At the r2SCAN level, a neutral Ir-on-Ge antisite in LaIrGe in P63/mmc (24-atom cell) shows a N(E) within ~0.4 eV of EF of 0.712 states/eV per atom.
According to AM05, Hf2Co3Al in P63/mmc has a N(E) within ~0.4 eV of EF of 0.921 states/eV per atom.
According to r2SCAN, Cd substituting for Al (6-fold site) in CaY2Cu2Al7 in R-3m (1 in 28) has a N(E) within ~0.4 eV of EF of 0.373 states/eV per atom.
According to r2SCAN, a neutral Zr-on-Co antisite in Zr2Co6B in Fm-3m (36-atom cell) has a N(E) within ~0.4 eV of EF of 0.455 states/eV per atom, a spin polarization around the Fermi energy of -25.44 %, a net μ_spin per cell of 11.51 μ_B and a largest local magnetic moment (spin contribution) of 1.054 μ_B.
According to r2SCAN, a neutral Se interstitial in Sc4CSe3 in Cmmm (32-atom cell) has a N(E) within ~0.4 eV of EF of 0.336 states/eV per atom.
At the HSE06 level, Pt substituting for Rh in B2 RhAl in Pm-3m (1 in 16) shows a N(E) within ~0.4 eV of EF of 0.252 states/eV per atom.
At the SG4 level, Rh2Al3 in No. 164 shows a N(E) within ~0.4 eV of EF of 0.503 states/eV per atom.
According to r2SCAN, Ta substituting for Zr in Zr4Ru7Si6 in Im-3m (1 in 8) has a N(E) within ~0.4 eV of EF of 0.593 states/eV per atom.
According to LDA, rutile IrO2 has a N(E) within ~0.4 eV of EF of 0.469 states/eV per atom.
According to PBEsol, selenium on the phosphorus site in Mo5B2P in No. 69 (1 in 4) has a N(E) within ~0.4 eV of EF of 0.651 states/eV per atom.
At the LDA level, a neutral vacant hafnium site (site 4 of 4) in Hf4Ti2CN5 in No. 156 (48-atom cell) shows a N(E) within ~0.4 eV of EF of 0.299 states/eV per atom.
According to optB88-vdW, a neutral zinc-on-gold antisite in Ca2Au3Zn6 in No. 157 (33-atom cell) has a N(E) within ~0.4 eV of EF of 0.410 states/eV per atom.
At the r2SCAN level, tantalum on the zirconium site in Zr2PdAl in No. 123 (1 in 16) shows a N(E) within ~0.4 eV of EF of 0.699 states/eV per atom.
At the OFR2 level, niobium on the silicon site in Hf3Si2 in No. 127 (1 in 12) shows a N(E) within ~0.4 eV of EF of 0.642 states/eV per atom.
According to r2SCAN+SOC, TiHfCN in No. 25 has a N(E) within ~0.4 eV of EF of 0.272 states/eV per atom.
At the LAK level, ZrN in No. 189 shows a N(E) within ~0.4 eV of EF of 0.544 states/eV per atom.